tetragonal Pt$_2$YSb$_2$ (space group I4/mmm) was studied in PBE, where its volume equals 23 Å³ per atom.

Within MACE-MPA-0+D3(BJ) (machine-learned potential), tetragonal InYN$_2$ (space group P4/nmm) is found to have a volume of 14 Å³ per atom.